Calculated properties

Within DFT-r2SCAN, V2Mo2C3 (space group C2/m) is found to have a formation energy of -0.4 eV atom⁻¹.
CaAg2GeSi (space group I4mm) was studied in HSE03, where its density of electronic states g(E) within roughly 0.2 eV on either side of the Fermi level equals 0.247 states/eV per atom.
Zn4Al (space group No. 166) was studied in MACE-MPA-0 (machine-learned potential), where its second-order elastic constant C11 equals 65.82 GPa, its second-order elastic constant C12 equals 58.93 GPa, its second-order elastic constant C13 equals 58.09 GPa, its second-order elastic constant C33 equals 95.29 GPa and its second-order elastic constant C44 equals 19.28 GPa.
Within DFT-PBEsol, a neutral Al vacancy (site 3 of 3) in MgY2Pd3Al4 (space group P-4m2) (30-atom cell, from the pure elements) is found to have an E_f of 0.7 eV.
Within DFT-PBEsol, the (10-10) face of PbAl2ZrO6 (space group No. 164) (9.0-Å-thick slab) is found to have an ionisation energy of 4.6 eV.
Cd2BiSbO6 (space group R3) was studied in DFT (LDA), where its θD^el equals 311.4 K.
Within optB88-vdW, In substituting for Sb in TiV5Sb2 (space group No. 115) (substituted fraction x = 1/8) is found to have a density of electronic states g(E) within roughly 0.4 eV on either side of the Fermi level of 1.236 states/eV per atom.
Within r²SCAN+D4+SOC, Br substituting for Se (site 2 of 3) in Ga8TeSe3S4 (space group No. 1) (substituted fraction x = 1/6) (remark: doubtful: it includes the strain energy of another functional's geometry) is found to have an energy of substitution of 1.2 eV.